First-principles data

At the HSE06 level, substitutional indium (In_Hf) near the interface in an amorphous HfO2-on-InGa3Zn2O8 stack, both layers amorphous (within a-HfO2, 1.8 Å beyond interface 1, first shell of 6 O) (remark: one site in one model; this method missed its lab check) shows an a_iso (17O, atom with the most spin, q = 0) of -47.9 MHz. At the HSE06 level, V_O with NH added, near the amorphous HfO2/amorphous SiO2 interface (a-HfO2 side of interface 1, d = 1.2 Å) (remark: one site in one model; the passivant doesn't stay bonded at the defect; the defect moves or rebonds away from this site; this method missed its lab check) shows an a_iso (17O, atom with the most spin, q = +4) of -37.2 MHz.